First-principles data

| crystal | case | theory | remark | gallium-71 quadrupolar coupling C_Q [MHz] | asymmetry parameter of the nuclear quadrupole interaction |
|---|---|---|---|---|---|
| amorphous InGaZnO4 with a low mass density of 5.53 g cm⁻³ | Ga atom (with a share of the trapped electrons; neighbours O at 1.86, 1.87 and 1.88 Å; nearest metal Ga at 2.40 Å; 2.53 Å from the defect) at an O vacancy holding one H (charge -1; as H on metal; the missing O was bonded to 1 In and 2 Ga; nearest metals Ga at 1.6 Å, In at 2.1 Å, Ga at 2.5 Å, Zn at 3.4 Å and In at 3.5 Å) | DFT-r2SCAN | such values missed their lab check; a learned potential made the glass; metals trap two of the electrons, and in HSE06 such forms are almost never as stable as charge +1; includes a lasting rearrangement of the glass | 17.4 | 0.71 |